{"compound": "amorphous InGaZnO4 (cooled at 3 K/ps)", "system": "Ga atom (bonded to 5 O at 1.89 to 2.14 Å), defect-free, quenched sample 1", "method": "r2SCAN meta-GGA", "remark": "such values missed their lab check; a learned potential made the glass", "quadrupole coupling C_Q of ⁷¹Ga [MHz]": 10.2, "field-gradient asymmetry η": 0.29}
{"compound": "amorphous oxide with a metal composition of In:Ga:Zn = 3:1:2", "system": "Ga atom (bonded to 4 O; 3.56 Å from the defect) at an O vacancy holding one H (charge -1; as H on metal; the missing O was bonded to 2 In and 1 Ga; nearest metals In at 2.0 Å, In at 2.3 Å, Ga at 2.4 Å, Ga at 3.0 Å and Zn at 3.5 Å)", "method": "HSE06 on r²SCAN geometries", "remark": "such values missed their lab check; a learned potential made the glass; metals trap two of the electrons, and in HSE06 such forms are almost never as stable as charge +1", "quadrupole coupling C_Q of ⁷¹Ga [MHz]": 23.1}